Calculated properties

Task: estimate the r2SCAN meta-GGA result for ScZr5N8 (C2/m).
Answer: ρ 5.38 g/cm3, formation energy ΔEcp relative to the most competing phases 144 meV atom⁻¹, cohesive energy Ec 6.73 eV/atom and DOS at EF 0.35 per eV per atom

Task: estimate the r2SCAN meta-GGA result for Co2Ni5Al (I4/mmm).
Answer: V/N 10.8 A^3/atom

Q: What does r2SCAN+rVV10 give for NaZr2CH2 (P-3m1)?
A: The ΔHf is -0.58 eV/atom.

Q: What does r2SCAN meta-GGA give for ordered Ba0.5Sr1.5GaNbO6 (Ibam)?
A: The V/N is 12.5 A^3/atom.

Q: What does r2SCAN+rVV10 give for Pd2Te7 (R-3)?
A: The ρ is 7.72 g/cm3, the formation energy ΔEcp relative to the most competing phases is 36 meV atom⁻¹, the cohesive energy Ec is 3.13 eV/atom and the DOS at EF is 0.50 per eV per atom.

Task: estimate the r2SCAN+rVV10 result for ordered Hg0.25Cd0.75Te0.25S0.75 (Cm).
Answer: ρ 5.79 g/cm3, formation energy ΔEcp relative to the most competing phases 67 meV atom⁻¹ and cohesive energy Ec 2.62 eV/atom

Task: estimate the r2SCAN meta-GGA result for Mn2Co3Ni (Cmmm).
Answer: ρ 8.24 g/cm3, formation energy ΔEcp relative to the most competing phases 123 meV atom⁻¹, cohesive energy Ec 4.27 eV/atom and DOS at EF 0.86 per eV per atom

Q: What does r2SCAN+rVV10 give for ordered GaAs0.75P0.25 (P-43m)?
A: The ρ is 5.08 g/cm3 and the cohesive energy Ec is 3.56 eV/atom.

Q: What does HSE06 hybrid DFT give for AgTaMo2S6 (Cmc21)?
A: The calculated smallest direct gap is 1.32 eV.

Task: estimate the r2SCAN+rVV10 result for Na2Li2Ru7Ga2Al6 (Cmcm).
Answer: ΔHf -0.51 eV/atom

Task: estimate the r2SCAN meta-GGA result for the (110) surface of ZnWO4 (P-43m).
Answer: valence band maximum below the vacuum level 8.70 eV

Q: What does r2SCAN meta-GGA give for ordered BaGe0.5Si1.5 (Pnma)?
A: The ΔHf is -0.49 eV/atom.